rhombohedral Ca<sub>2</sub>Pt<sub>3</sub>Si [No. 166]
functional: r2SCAN
states at the Fermi level: 0.44 per eV per atom

monoclinic Ag<sub>4</sub>AuZn<sub>10</sub> [No. 12]
functional: r2SCAN
states at the Fermi level: 0.29 per eV per atom

cubic TiRuPtZn [No. 216]
functional: r2SCAN
states at the Fermi level: 0.087 per eV per atom

rhombohedral MgAuAl<sub>4</sub>Ge<sub>2</sub> [No. 166]
functional: r2SCAN
states at the Fermi level: 0.14 per eV per atom

orthorhombic TiCoGe<sub>2</sub> [No. 55]
functional: r2SCAN
states at the Fermi level: 0.56 per eV per atom

La2YNi2B2N3 [I4/mmm]
functional: r2SCAN
states at the Fermi level: 0.48 per eV per atom

tetragonal LaYPt<sub>4</sub>Ge<sub>4</sub> [No. 99]
functional: r2SCAN
states at the Fermi level: 0.50 per eV per atom

orthorhombic WRh<sub>5</sub> [No. 65]
functional: r2SCAN
states at the Fermi level: 0.71 per eV per atom